Calculated properties

dinickel boride (Ni2B) [I4/mcm, #140] by DFT (r2SCAN) → twice the first moment of the Eliashberg function α²F(ω) 268 meV², α²F-weighted log-average phonon energy from r2SCAN, including any correction for SOC 28.3 meV
V3Mo2Ru [Cmmm, #65] by DFT (r2SCAN) → twice the first moment of the Eliashberg function α²F(ω) 235 meV², α²F-weighted log-average phonon energy from r2SCAN, including any correction for SOC 25.0 meV
MoZn3 [Pm-3m, #221] by DFT (r2SCAN) → twice the first moment of the Eliashberg function α²F(ω) 63 meV², α²F-weighted log-average phonon energy from r2SCAN, including any correction for SOC 21.1 meV
ThPtAl [P-62m, #189] by DFT (r2SCAN) → twice the first moment of the Eliashberg function α²F(ω) 47.5 meV², r2SCAN logarithmically averaged phonon energy ħω_log 10.3 meV
MoZn7 [Fm-3m, #225] by DFT (r2SCAN) → twice the first moment of the Eliashberg function α²F(ω) 91.3 meV², α²F-weighted log-average phonon energy from r2SCAN, including any correction for SOC 14.9 meV
CaTi2Rh3 [P4/mmm, #123] by DFT (r2SCAN) → twice the first moment of the Eliashberg function α²F(ω) 103.5 meV², α²F-weighted log-average phonon energy from r2SCAN, including any correction for SOC 15.5 meV
YTaCo4B4 [P4/mmm, #123] by Eliashberg theory (on r2SCAN's linear response, with PBEsol's spin-orbit correction) → twice the first moment of the Eliashberg function α²F(ω) 452 meV², α²F-weighted log-average phonon energy from r2SCAN, including any correction for SOC 23.2 meV
TaRu2Zn [Fm-3m, #225] by Eliashberg theory (on r2SCAN's linear response, with PBEsol's spin-orbit correction) → twice the first moment of the Eliashberg function α²F(ω) 161 meV², α²F-weighted log-average phonon energy from r2SCAN, including any correction for SOC 17.1 meV
YMg4Pd [Pmma] by DFT (r2SCAN) → twice the first moment of the Eliashberg function α²F(ω) 98.6 meV², α²F-weighted log-average phonon energy from r2SCAN, including any correction for SOC 13.6 meV
NiPd3Si4 [P2_1/m, #11] by DFT (r2SCAN) → twice the first moment of the Eliashberg function α²F(ω) 188 meV², r2SCAN logarithmically averaged phonon energy ħω_log 18.0 meV
BaNi2P3 [Cmcm, #63] by DFT (r2SCAN) → twice the first moment of the Eliashberg function α²F(ω) 186 meV², α²F-weighted log-average phonon energy from r2SCAN, including any correction for SOC 15.2 meV
La2ZnSb4 [P-4m2, #115] by Eliashberg theory (on r2SCAN's linear response, with PBEsol's spin-orbit correction) → twice the first moment of the Eliashberg function α²F(ω) 56 meV², α²F-weighted log-average phonon energy from r2SCAN, including any correction for SOC 10.3 meV